Simulation summary

gaseous GaCl3(OMe2), name: trichloro(dimethyl ether)gallium by ωB97X-D3(BJ) → minimum center–ligand bond length r(Ga–Cl) 2.141 Å, maximum Ga–Cl distance (central atom to ligand) 2.152 Å, Ga–O separation 2.029 Å, smallest angle between two Ga–Cl bonds at the same Ga atom 116 deg, largest ∠Cl–Ga–Cl 117 deg, minimum Cl-Ga-O angle 98 deg
gaseous GaCl2(NH3)⁻, singlet, in loosely held pieces, anion of: amminedichlorogallium by ωB97X-D3(BJ) → distance between the closest pair of gallium and chlorine atoms 2.372 Å, Ga–N separation 4.662 Å
gaseous GaCl3(SMe2)⁺, doublet, in loosely held pieces, cation of: trichloro(dimethyl sulfide)gallium by ωB97X-D3(BJ) → distance between the closest pair of gallium and chlorine atoms 2.074 Å, Ga–S separation 3.880 Å
gaseous GaCl3(SMe2), name: trichloro(dimethyl sulfide)gallium by ωB97X-D3(BJ) → minimum center–ligand bond length r(Ga–Cl) 2.149 Å, maximum Ga–Cl distance (central atom to ligand) 2.162 Å, Ga–S separation 2.387 Å, smallest angle between two Ga–Cl bonds at the same Ga atom 115 deg, largest ∠Cl–Ga–Cl 119 deg, minimum Cl-Ga-S angle 101 deg